DFT results

| crystal | space group | system | functional | remark | result |
|---|---|---|---|---|---|
| TaNiP | P63/mmc | - | DFT-PBEsol | - | electronic density of states near the Fermi level (within about 0.2 eV) 0.332 states/eV per atom; Voigt–Reuss–Hill shear modulus 98.51 GPa; aggregate Young's modulus Y (VRH) 260.3 GPa; C11 401.0 GPa; C12 242.0 GPa; C13 159.2 GPa |
| ordered Ta0.25Nb1.75Mo | I4/mmm | - | DFT-r2SCAN | - | calculated E_gap 0.00 eV |
| Sn3ZnSSe3 | R3m | - | DFT-PBEsol | - | density 5.960 g/cm3; average distance from each atom to its closest neighbor 2.730 angstrom; a 3.998 angstrom; c-axis length 41.70 angstrom; mean bond length between the Zn site and its 6 nearest neighbours 2.722 angstrom |
| SnPt2S2Te3Se | Cm | - | rMS-RPBEl | doubtful: it includes the strain energy of another functional's geometry | ΔH_mix relative to SnPt2S2Se4 (C2/m) and SnPt2S2Te4 (C2/m) 18.25 meV per atom |
| Cu2CdGeSeTe3 | Cm | - | SG4 | - | average volume per atom 26.5 Å³/atom |
| Cs2HfF6 | Fm-3m | - | PET-MAD-S 1.6 (machine-learned potential) | without LO-TO splitting | ω_max(Γ) 572 1/cm |
| Mg2Zn4Se5Te | P3m1 | - | r²SCAN+SOC | - | calculated E_gap 0.96 eV |
| ZrTiPd | P4/nmm | -0.8% biaxial strain in the (001) plane | rSCAN | - | electronic density of states near the Fermi level (within about 0.2 eV) 0.857 states/eV per atom |
| Cd2PbSe2S2 | Fmm2 | - | DFT-r2SCAN | - | average electron effective mass 0.17 mₑ |
| Hg2Zn2Se3Te | Cm | +1.2% biaxial strain in the (001) plane | DFT-r2SCAN | - | lowest ω_opt(Γ) (< 0 if imaginary) 22.23 1/cm |
| Ba2CuAgO3 | Cm | - | r²SCAN+D4 | - | average electron effective mass 0.84 mₑ |
| CsK3H3Br | Pmmm | - | DFT-PBEsol | doubtful | average electron effective mass 0.72 mₑ |